First-principles data

Ca2AlF8, (100) film, thickness: approx. 13 Å, indexing: ordered cell by r2SCAN meta-GGA -> density of states within about 0.2 eV of the Fermi level 0.996 states/eV per atom
RaCaScSbO6 (space group F-43m) by DFT (PBEsol) -> volume 14 Å³ per atom
La4AuZn2Al (space group C2/m) by PET-OMAD-S (machine-learned potential) (remark: doubtful: this method may have relaxed the cell to another structure than the given one) -> highest zone-centre vibration of the computed cell 216.6 cm⁻¹
CaPt2GaSn (space group P4/nmm), (101) surface, 7.9 Å film by DFT (PBEsol) -> work function 3.4 eV
SrAl3Si (space group I4mm), neutral point defect V_Sr, 45 atoms per supercell by MGGAC -> density of states within about 0.4 eV of the Fermi level 0.275 states/eV per atom
MnPdGa2 (space group P4/mmm), (110)-oriented surface, 7.9 Å thick layer by HSE12s (remark: doubtful) -> work function 4.6 eV
Ga2TeSe, sheet by DFT (PBEsol) -> electron affinity 3.9 eV
Sn2Ge2SeTe3 (space group P-1) by optB88-vdW -> calculated band gap 0.2 eV